{"formula": "Y6As5S", "sg": "C2/m", "xc": "DFT (PBEsol)", "average volume per atom [Å³/atom]": 23.2}
{"formula": "LiLa2FeO6", "sg": "#148", "case": "(11-20) in-plane biaxial strain of -2%", "xc": "HSEsol", "remark": "not the ground state", "direction-averaged hole mass mh (harmonic mean) [m₀]": 1.303, "maximum local spin moment [μ_B]": 2.665}
{"formula": "PdHBr6", "sg": "C2/m", "xc": "r2SCAN+D3(BJ)", "mean radius of the first coordination shell around the bromine site [Å]": 2.211}
{"formula": "V2Mn3CoSi2", "sg": "#160", "xc": "MACE-MPA-0 (machine-learned potential)", "formation energy [eV atom⁻¹]": -0.54}